Simulation summary

Calculations on Cd1 In2 Sb4 Si1 (I-42m, no. 121) with the study of doping limits (r2SCAN, against HSE06's band edges) yield a depth of the n-type pinning level below the bottom of the conduction band of 0.222 eV and a Fermi-level limit for hole doping, measured upward from the top of the valence band of 0.03 eV.

Calculations on Be1 Mg1 S2 (I-42d, no. 122) with the study of doping limits (r2SCAN, against HSE06's band edges) yield a depth of the n-type pinning level below the bottom of the conduction band of 0.17 eV, a Fermi-level limit for hole doping, measured upward from the top of the valence band of 0.23 eV and a higher of the two doping limits, each measured into the gap from its band edge of 0.23 eV.

With the study of doping limits (r2SCAN+rVV10, against HSE06's band edges), we obtain for Ga2 Mg1 S2 Se2 (R-3m, no. 166) a depth of the n-type pinning level below the bottom of the conduction band of -0.14 eV and a Fermi-level limit for hole doping, measured upward from the top of the valence band of 0.61 eV.

Calculations on Ge1 S4 Zn2 (I-42m, no. 121) with the study of doping limits (r2SCAN, against HSE06's band edges) yield a depth of the n-type pinning level below the bottom of the conduction band of 0.96 eV, a Fermi-level limit for hole doping, measured upward from the top of the valence band of 0.79 eV and a higher of the two doping limits, each measured into the gap from its band edge of 0.96 eV.

Calculations on H1 In1 O2 (Pmn2_1, no. 31) with the study of doping limits (r2SCAN, against HSE06's band edges) yield a depth of the n-type pinning level below the bottom of the conduction band of -0.38 eV.

Calculations on Cu1 In2 Li1 Se4 (I-4, no. 82) with the study of doping limits (r2SCAN, against HSE06's band edges) yield a depth of the n-type pinning level below the bottom of the conduction band of 0.08 eV, a Fermi-level limit for hole doping, measured upward from the top of the valence band of 0.24 eV and a minimum of the electron and hole doping limits of 0.08 eV.

With the study of doping limits (r2SCAN+rVV10, against HSE06's band edges), we obtain for Hg1 Se1 Te2 Zn2 (Cmc2_1, no. 36) a depth of the n-type pinning level below the bottom of the conduction band of 0.13 eV and a Fermi-level limit for hole doping, measured upward from the top of the valence band of -0.41 eV.

Calculations on Ba2 Cd1 Te3 (Pnma, no. 62) with the study of doping limits (r2SCAN, against HSE06's band edges) yield a depth of the n-type pinning level below the bottom of the conduction band of 0.33 eV, a Fermi-level limit for hole doping, measured upward from the top of the valence band of -0.26 eV and a minimum of the electron and hole doping limits of -0.26 eV.